Computed values

amorphous SiO$_2$ with 4.1 OH per 100 Å² of surface, reaction C8H11O2Si* + H* → C6H6 + C2H6O2Si* at a full inhibitor layer of trimethoxy(phenyl)silane (bound by SiPh(OMe)3 + H* → SiC8H11O2* + CH4O; 2.1 per nm²), 1.45 nm² supercell by transition-state theory on r²SCAN+rVV10 (remark: this method missed its lab check on layers' densities and losses; one patch of a glass that a learned potential made; the slab has a lower form) → log10 of the rate constant of desorption of the gaseous product in s⁻¹ (250 °C) 11.5